Computed values

| Crystal | Symmetry | System | Theory | EA [eV] |
|---|---|---|---|---|
| SrPtH₄(0 0 1) | Immm | 10.5-Å-thick slab | HSE06 hybrid DFT | 3.8 |
| FrAlPo2 | C2/c | (100) surface, 11.2 Å film | HLE16 | 3.3 |